Compound; Space group; Case; experiment; Method; Remark; Result
LaYTl2Te2S2; P2/m; -; -; BEEF-vdW; -; hole eff. mass (directional harmonic avg.) 0.305 mₑ
ZnGa2STe2Se; P1; +0.8% (100) biaxial strain; -; DFT-PBEsol; -; atomic volume 26.2 A^3/atom
Hf2Mo3Pt; R-3m; -; -; DFT-PBEsol; -; "D(E) averaged from about 0.2 eV below to about 0.2 eV above EF 0.908 states/eV per atom; Voigt–Reuss–Hill shear modulus 74.37 GPa; Young's modulus (Voigt–Reuss–Hill average) 200.3 GPa; elastic stiffness coefficient c11 321.6 GPa; elastic stiffness coefficient c12 190.0 GPa; elastic stiffness coefficient c13 145.5 GPa"
Ce2O2S; P-3m1; -; -; MACE-MPA-0 (machine-learned potential); -; atomic volume 18.3 A^3/atom
HfTiCN; R3m; at the lattice parameters of VTiCN; -; vdW-DF2; -; "D(E) averaged from about 0.2 eV below to about 0.2 eV above EF 0.259 states/eV per atom; average band velocity magnitude at EF 7.386 10⁵ m/s; Drude plasma energy ħω_p averaged over directions 6.770 eV; Drude plasma frequency for light polarized in the basal plane 6.699 eV; ħω_p,c 6.910 eV; ⟨ρλ⟩ (orientational average) 8.629 10⁻¹⁶ Ω m²"
chalcopyrite CuGaSe2; -; -; band gap = 1.68 eV (chalcopyrite); r²SCAN0; -; computed direct band gap 2.247 eV
SnInSeS; R3m; -; -; SevenNet-0 (machine-learned potential); -; lowest q = 0 optical phonon frequency ν_opt (minus sign if imaginary) 27.15 cm^-1
Zn3Te2Cl2; I2_13; -; -; PBEsol+D3; -; Poisson's ratio from the Hill-averaged bulk and shear moduli 0.339
Ti6NbMo2Ni3; Cmmm; -; -; DFT-PBEsol; doubtful: it relaxed to a cell whose proportions differ from the given one's by over 8%; formation enthalpy -0.24 eV/atom
PbSiGe6; I-4; -; -; SevenNet-l3i5 (machine-learned potential); -; "Voigt–Reuss–Hill shear modulus 22.84 GPa; Young's modulus (Voigt–Reuss–Hill average) 60.44 GPa; maximum zone-centre phonon frequency ω_max of the modelled cell 321.9 cm^-1; ΔH_mix relative to PbGe3 (I-42d) and SiGe3 (I-42d) 13.10 meV per atom; Poisson's ratio from the Hill-averaged bulk and shear moduli 0.323; longitudinal wave speed cL in a polycrystal 3.978 km/s"
GaAlN2; I-42d; -1.5% biaxial strain in the (001) plane; -; DD-r²SCANH; -; computed direct band gap 4.973 eV
Ge5Si2C; Cmm2; -; -; GFN1-xTB (tight binding); -; atomic volume 20.4 A^3/atom
YHOSe; P2_1/m; -4.5% (001) biaxial strain; -; MACE-MPA-0+D3(BJ) (machine-learned potential); without LO-TO splitting; highest-frequency Γ mode without LO–TO splitting 3315 cm^-1
L12 Pd3Sn; Pm-3m; -; -; DFT-PBEsol; -; "longitudinal wave speed cL in a polycrystal 4.819 km/s; shear sound speed (polycrystalline) 2.409 km/s; ΘD (elastic) 321.3 K"
Sc3NiCu2; Cmmm; -; -; DFT (r2SCAN); without LO-TO splitting; highest-frequency Γ mode without LO–TO splitting 243 cm^-1
W8Hg; I4/mmm; -; -; hybrid DFT (HSE06); -; formation enthalpy 0.34 eV/atom